Formula	Symmetry	System	Theory	Result
In1 Lu1 Ni1	P$\bar{6}$2m, No. 189	interstitial H atom	DFT-r2SCAN	binding energy of one added H atom 0.81 eV; volume that one added H atom takes up 1.7 Å³; change of the cell's net moment with one H atom added 0.00 μB
threefold oxygen vacancy next to the dopant in Sr-doped HfO$_2$ at Δμ(O) = −1 eV	-	-	VASP (PBEsol, Makov-Payne)	depth of the first electron 0.977 eV; optical depth of the first electron 1.95 eV; binding energy 1.79 eV
Ge1 Ni2 Te1	P3m1, No. 156	-	DFT-r2SCAN	magnetic moment 0.00 μB per atom
Mn⁴⁺-doped K$_2$SiF$_6$ at 6.5 GPa	-	-	embedded-cluster CASCI(3,5) on r2SCAN orbitals	²E level 1.794 eV; Stokes shift of ⁴T2 0.367 eV; emission energy 1.794 eV